Computed values

Ca3LaSn12 in P4/mmm; OFR2; D(E) averaged from about 0.4 eV below to about 0.4 eV above E$_F$: 0.456 states/eV per atom
V3W5 in Im-3m, Sn substituting for V, 1 in 12; HSE; D(E) averaged from about 0.4 eV below to about 0.4 eV above E$_F$: 0.543 states/eV per atom
Mo$_2$V$_2$S$_7$Se in P1, P$_\text{S}$ center (site 1 of 7), 1 out of 14; MS-PBEl; D(E) averaged from about 0.4 eV below to about 0.4 eV above E$_F$: 0.416 states/eV per atom
AgCuO$_2$ in P6$_3$/mmc; r²SCAN; D(E) averaged from about 0.4 eV below to about 0.4 eV above E$_F$: 0.209 states/eV per atom; spin polarization around the Fermi energy: 43.98 %; maximum local spin moment: 0.979 μ_B
WRuIr$_2$O$_8$ in Cmm2, neutral V$_\text{O}$ center (site 2 of 4), cell size N$_{atoms}$ = 24; r²SCAN; D(E) averaged from about 0.4 eV below to about 0.4 eV above E$_F$: 0.418 states/eV per atom
Ca$_2$ScRh$_7$P$_3$ in I$\bar{4}$m2; HSE; D(E) averaged from about 0.4 eV below to about 0.4 eV above E$_F$: 0.444 states/eV per atom
Mo$_3$SnS$_6$Se$_2$ in P3m1, As$_\text{S}$ center (site 2 of 6), 1 out of 18; LDA; D(E) averaged from about 0.4 eV below to about 0.4 eV above E$_F$: 0.156 states/eV per atom
B2 ruthenium monoaluminide in Pm$\bar{3}$m, Ti$_\text{Ru}$ center, 1 out of 16; LDA; D(E) averaged from about 0.4 eV below to about 0.4 eV above E$_F$: 0.671 states/eV per atom